Computed values

At the r2SCAN meta-GGA level, SrInO2(NO2) in P21/c shows a net spin moment of 0.00 Bohr magnetons per atom.

According to r²SCANh, Fe2VO5 in C2/c (remark: the magnetic order is undecided) has a net spin moment of 0.00 Bohr magnetons per atom.

According to DFT (PBEsol), Ti4MoNi3 in Cmcm (remark: the magnetic order is undecided) has a net spin moment of 0.02 Bohr magnetons per atom.

According to r2SCAN meta-GGA, Ba2CuZrN3 in P4/mmm (remark: the magnetic order is undecided) has a net spin moment of 0.02 Bohr magnetons per atom.

At the r2SCAN meta-GGA level, Ca4SnO5 in P21/m shows a net spin moment of 0.00 Bohr magnetons per atom.

According to r2SCAN meta-GGA, bismuth(III) oxide in R-3c has a net spin moment of 0.00 Bohr magnetons per atom.

At the r2SCAN meta-GGA level, Mg3Co4Ge3 in P21/m (remark: the magnetic order is undecided) shows a net spin moment of 0.19 Bohr magnetons per atom.

According to r2SCAN meta-GGA, Cr2TiCN2 in P-3m1 has a net spin moment of 0.00 Bohr magnetons per atom.

At the r²SCAN+rVV10 level, Hg2SnSe2 in R-3m shows a net spin moment of 0.00 Bohr magnetons per atom.

According to r²SCAN+U+rVV10, Co2SnF6 in C2/c has a net spin moment of 0.00 Bohr magnetons per atom.

At the r²SCAN+rVV10 level, Ni2Au2Se5 in P2/m shows a net spin moment of 0.00 Bohr magnetons per atom.

According to r²SCAN+rVV10, clinoenstatite (magnesium metasilicate) in P21/c has a net spin moment of 0.00 Bohr magnetons per atom.

According to r2SCAN meta-GGA, BaPF in P21/m has a net spin moment of 0.00 Bohr magnetons per atom.

At the r2SCAN meta-GGA level, Sr2FeRuO6 in Fm-3m shows a net spin moment of 0.00 Bohr magnetons per atom.

According to r2SCAN meta-GGA, YNb2O6 in Pnma (remark: the magnetic order is undecided) has a net spin moment of 0.11 Bohr magnetons per atom.

According to r²SCAN+rVV10, Li2CdGeSe4 in Pmn21 has a net spin moment of 0.00 Bohr magnetons per atom.